Hf2TiNbSi8 (C222) / r²SCAN / average DOS within approximately ±0.4 eV of the Fermi level 0.253 states/eV per atom
L12 Fe3Ge, Co_Fe defect, 1 in 24 / GGA-PBEsol / average DOS within approximately ±0.4 eV of the Fermi level 0.923 states/eV per atom / spin polarization ratio near the Fermi energy -50.51 % / net spin magnetic moment per cell 48.59 μ_B / maximum local spin moment 2.188 μ_B
Mo2CSi (P-6m2, hexagonal) / HSE / average DOS within approximately ±0.4 eV of the Fermi level 0.344 states/eV per atom
CaRuGa2 (Pnma) / HISS / average DOS within approximately ±0.4 eV of the Fermi level 0.368 states/eV per atom
Ir3Zn2Ga (Cmmm) / r²SCAN / average DOS within approximately ±0.4 eV of the Fermi level 0.411 states/eV per atom
TaMo3Se6Te2 (Cm, monoclinic), V_Se^0 defect (site 3 of 6), 24-atom cell / rev-vdW-DF2 (remark: doubtful: the average over energy may be far from the value at the Fermi level itself, and can even change the other way) / average DOS within approximately ±0.4 eV of the Fermi level 0.254 states/eV per atom
AuIn2 (Fm-3m, cubic), Cr_Au defect, 1 in 8 / DFT-LDA / average DOS within approximately ±0.4 eV of the Fermi level 0.390 states/eV per atom / spin polarization ratio near the Fermi energy -5.68 % / net spin magnetic moment per cell 3.736 μ_B / maximum local spin moment 3.014 μ_B
pentamagnesium digallide (C2/c, monoclinic), Al_Ga defect, 1 in 8 / GGA-PBEsol / average DOS within approximately ±0.4 eV of the Fermi level 0.341 states/eV per atom
Ni2CuIn2 (P-3m1, trigonal), Co_Cu defect, 1 in 6 / HSE / average DOS within approximately ±0.4 eV of the Fermi level 0.385 states/eV per atom / spin polarization ratio near the Fermi energy -7.59 % / maximum local spin moment 2.151 μ_B
Ir6Te15Se (P-1, triclinic), far pair / r²SCAN / average DOS within approximately ±0.4 eV of the Fermi level 0.313 states/eV per atom / pair interaction energy (negative = attractive) 0.017 eV
YCu11Zn (P-1, triclinic), V_Cu^0 defect (next to 10 Cu), 26-atom cell / GGA-PBEsol / average DOS within approximately ±0.4 eV of the Fermi level 0.376 states/eV per atom
Mg5AgZn2 (Fmmm, orthorhombic), O_i^0 defect, 32-atom cell / HSE / average DOS within approximately ±0.4 eV of the Fermi level 0.264 states/eV per atom